Calculated properties

When F⁻-induced Si–Si bond scission in the silicon model cluster Si(OH)F2–SiH3 in water (3 extra explicit H2O, [etchant] = 1 M, associative alternative to the lowest pathway found) is calculated with PBE0-D3(BJ)/SMD//B3LYP-D4 (remark: this method missed its lab check), the largest free energy barrier at 25 °C measured from the reactants or any preceding minimum is 72.9 kJ mol⁻¹.

When the gas-phase reaction Bi(NEt2)3 → BiH(NEt2)2 + EtN=CHMe is calculated with PBE0-D3(BJ), the size of the imaginary frequency along the reaction coordinate at the transition state is 831 cm^-1, the transition-state C-H bond length (bond being broken) is 1.624 Å, the transition-state Bi-N bond length (bond being broken) is 2.579 Å and the TS Bi-H bond distance (bond being made) is 2.069 Å.

When Ga in place of one Cu atom 2.1 Å below the Cu(111) surface is calculated with RPBE on rescaled rev-vdW-DF2 geometries (remark: the same calculation in rev-vdW-DF2 missed its lab check on pure metals), the ΔE_sub (Ga from GaH3(g) − 3/2 H2(g), Cu to Cu(s)) is -1.45 eV and the energy of the impurity at this site relative to the same kind of site 4.1 Å deep (negative means more stable here) is 0.06 eV.

When one Na atom on free-standing monolayer 1H-MoSe2 with one Se vacancy in the upper face is calculated with HSE06+rVV10 on r2SCAN+rVV10 geometries (remark: the same calculation in r2SCAN+rVV10 missed its lab check), the binding energy at the most stable site, relative to the free atom (positive = bound) is 2.50 eV, the energy of the transition state for crossing the sheet, with the free atom as zero is 3.05 eV, the energy at the most stable site relative to an adatom on the pristine sheet is -1.34 eV and the transition-state energy for passing through the sheet, relative to an adatom on the pristine sheet is 4.21 eV.

We ran r2SCAN + a Boltzmann size-effect model on Pt2CdZn [P4/mmm] ((001) top surface, current along [100], single crystal with fully diffuse surfaces) (remark: not checked against measurements; its bulk resistivity comes from a calculation that missed its lab check) and found that its resistivity of a 5 nm wide square wire at 295 K is 36.3 micro-ohm cm, its resistivity of a 10 nm wide square wire at 295 K is 20.4 micro-ohm cm and its resistivity of a 20 nm wide square wire at 295 K is 12.1 micro-ohm cm.

We ran DFT-HSE06 on Mo_Te–V_Te complex with both defects in the same Te plane of free-standing monolayer 2H-MoTe2 (remark: the same atoms are lower as another defect; not checked against measurements) and found that its pair binding energy (> 0 is attractive) for neutral pair from neutral constituents is 0.56 eV.

When a Ga atom (bonded to 4 O; 3.92 Å from the defect) at an O vacancy (charge 0; the missing O was bonded to 1 Ga and 2 Zn; nearest metals Zn at 1.5 Å, Ga at 1.7 Å, Zn at 1.9 Å, Zn at 3.2 Å and Zn at 3.5 Å) in amorphous InGaZnO4 quenched at 3 K/ps is calculated with DFT-r2SCAN (remark: such values missed their lab check; a learned potential made the glass), the ⁷¹Ga quadrupole coupling C_Q (eQV_zz/h) is -14.1 MHz and the electric field gradient asymmetry parameter is 0.29.

We ran HSE06 on r2SCAN geometries on an O atom (bonded to 1 In, 2 Ga and 1 Zn at 1.90 to 2.19 Å) in amorphous mixed oxide of indium, gallium and zinc in the atomic proportions 5:1:6 (quenched structure 1, no defects) (remark: such values missed their lab check; a learned potential made the glass) and found that its ¹⁷O C_Q is 2.80 MHz.

When the gas-phase dissociation CF3CHFCHF2⁻ (much stretched) → CHF2CHCF3 + F⁻ (parent molecule: 1,1,1,2,3,3-hexafluoropropane) is calculated with ωB97M-V//ωB97X-D3(BJ) (remark: not checked against measurements), the energy change on dissociation at 0 K is 1.43 eV.

We ran DFT-r2SCAN on interstitial H next to interstitial N in wurtzite GaN [P63mc] (charge 0, C1 symmetry, local vibrational mode: the highest of 8, mainly a stretch of N-H) and found that its proportion of the vibrational mode's kinetic energy localised on the hydrogen of the defect is 0.94, its fraction of the mode's kinetic energy on one N atom 1.02 Å from the defect H atom is 0.06 and its inclination to the c axis of the motion of the hydrogen atom in the defect is 85 °.

We ran r2SCAN with HSE06 band edges on substitutional Ir on the Si site (Ir_Si) in ordered Ge0.25Si0.75 [P-4m2, no. 115] (ordered alloy, Wyckoff position 1c coordinated by 4 Si atoms at 2.36 Å on average) (remark: this method missed its lab check) and found that its q_max (stable charge states) is 1 e.

When substitutional Bi on the Hf site (Bi_Hf) in baddeleyite-type hafnium dioxide (most stable geometry for each charge state) is calculated with DD-r2SCAN (remark: not checked against measurements), the trap level E_t − E_v (+/−) is 2.53 eV, the dε(+1/-1)/dP, referenced to the VBM is 34 meV/GPa and the ∂(E_CBM − ε(+1/-1))/∂P is -27 meV/GPa.

When the decomposition of surface-bound CH2CHC(O)CHCHCHC to surface-bound CH2CHC(O)CHCCHC and hydrogen adatom on Rh(111) is calculated with RPBE//rev-vdW-DF2 (remark: not checked against measurements), the energy change of the surface reaction, each species adsorbed on its own is 0.13 eV.

When interstitial N in PtAl2 [Fm-3m] (most stable site, N next to 4 Al and 1 Pt, N taken from N2 gas) is calculated with RPBE on rescaled r2SCAN geometries (remark: not checked against measurements; a lower, broken-up form of the interstitial isn't counted), the solution energy E_sol excluding zero-point energy is 1.57 eV and the energy of solution corrected for zero-point vibrations using r2SCAN frequencies is 1.58 eV.

When rutile TiO2 with 1 Ti replaced by Al and 1 O by F in a supercell of 8 formula units ((110) film, biaxial strain ε = 0%, minimum-energy configuration among those sampled, Cm space group) is calculated with HSE06 on r2SCAN+rVV10 geometries (remark: not checked against measurements), the calculated band gap is 3.65 eV.

When the Ruddlesden-Popper phase Ba2ZrO4 (epitaxial (001) film, +2% in-plane biaxial strain, P42/ncm symmetry) is calculated with DD-PBE0 on r2SCAN+rVV10 geometries (remark: not checked against measurements), the calculated band gap is 4.98 eV.

When interstitial N in Mo3Al [Pm-3n] is calculated with RPBE (remark: not checked against measurements), the E_f − E_f,min for N sites, Mo-rich limit bounded by zero native defect formation energy is 0.00 eV, the E_f − E_f,min for N sites, Al-rich limit bounded by zero native defect formation energy is 0.00 eV and the relative formation energy of N (most stable site = 0) at chemical potentials midway between the two limits is 0.00 eV.

We ran RPBE ΔSCF on r2SCAN+rVV10 geometries on a surface Ru atom (bonded to 9 Ru, and to Cl of the adsorbate; 1.2 Å below the adsorbate-free surface's top heavy atom; one of 2 alike) beside intact adsorbed TaCl5 on O-precovered Ru(0001) (0.25 ML, hcp sites, 2×2) (coverage 0.99 × 10¹⁴ cm⁻²) (remark: its lab check passed, but had no case like this) and found that its Fermi-referenced Ru 3d5/2 XPS binding energy calibrated to a single measured peak is 279.67 eV and its Ru 3d5/2 CLS relative to the substrate component is -0.33 eV.

We ran a collision-limit estimate on PBE0-D3(BJ) on the gas-phase reaction BCl2(NH2) → BCl(NH2) + Cl (remark: not checked against measurements) and found that its maximum possible log10 k∞ at 200 °C, k∞ in s⁻¹ is -37.5, its maximum possible log10 k∞ at 300 °C, k∞ in s⁻¹ is -28.0 and its maximum possible log10 k∞ at 400 °C, k∞ in s⁻¹ is -21.3.

We ran rev-vdW-DF2 on r2SCAN+rVV10 geometries on one Ne atom in organosilicate glass (SiCOH) with 25% of its bridges as Si-CH2-Si (Si32C16O48H32 model) (min.-energy site, 1 cell, d(center–nearest atom) = 2.73 Å in pristine glass, min. contact d(Ne···H) = 2.74 Å) (remark: not checked against measurements; the glass is a bond-switching model) and found that its insertion energy (from the gas phase, negative when bound) is -0.07 eV.

We ran DFT-r2SCAN on an O atom (bonded to 1 In and 2 Ga; 3.94 Å from the defect) at an O vacancy (charge +2; the missing O was bonded to 1 In and 3 Ga; nearest metals In at 2.0 Å, Ga at 2.2 Å, Ga at 2.4 Å, Ga at 2.8 Å and Ga at 3.3 Å) in amorphous In-Ga-O with In:Ga = 1:5 (remark: not checked against measurements; a learned potential made the glass; includes a lasting rearrangement of the glass; without the cell's charged background, about 0.2 eV higher per unit of positive charge; with the core hole its sign may differ) and found that its initial-state O 1s core-level shift (CLS) from the mean O binding energy in the defect-free film is 0.21 eV and its O 1s binding energy shift in the initial-state approximation, relative to the same atom without the defect is 0.23 eV.

When Heusler LiIrGa2 (after r2SCAN structural relaxation) is calculated with r2SCAN+SOC + Boltzmann transport with a constant mean free path (remark: not checked against measurements), the three-axis average of the transverse orbital MR at a field-mean free path product of 100 T nm is 0.24 %, the three-axis average of the transverse orbital MR at a field-mean free path product of 1000 T nm is 13 %, the orbital Δρ/ρ (B ∥ I, three-axis average, Bℓ = 100 T nm) is 0.19 % and the orbital Δρ/ρ (B ∥ I, three-axis average, Bℓ = 1000 T nm) is 9.8 %.

We ran r2SCAN+rVV10//rev-vdW-DF2 on the reaction Ir(C2H4)2Cp(g) + 5/2 H2(g) → Ir(s) + 9/2 C2H4(g) (remark: this method missed its lab check, putting depositions too far uphill) and found that its ΔE_rxn (electronic) is -0.17 eV, its Gibbs free energy of reaction at 200 °C and 1 bar partial pressure of each gas is -1.13 eV, its Gibbs free energy of reaction at 300 °C and 1 bar partial pressure of each gas is -1.38 eV and its Gibbs free energy of reaction at 400 °C and 1 bar partial pressure of each gas is -1.62 eV.

When interstitial O in amorphous In-Ga-Zn oxide (In:Ga:Zn = 2:1:1) (at a site where it rests at charge 0 as a peroxide ion, with O bonded to Zn at 2.06 Å, In at 2.18 Å, In at 2.40 Å, and O bonded to In at 2.16 Å, In at 2.19 Å, Zn at 2.28 Å, Fermi level at the conduction band minimum, against ½O2) is calculated with DD-PBE0 (remark: a learned potential made the glass; not checked against measurements, and a related check on crystals missed; a single hole may be bound too weakly; one site in one model), the charged-state formation energy (q = -1) is 0.13 eV.